Compound, Symmetry, Theory, Shortest P-Zr interatomic distance [angstrom], Nearest-neighbor Zr-Zr distance [angstrom]
Zr2P, Cmmm, rev-vdW-DF2, 2.589, 3.030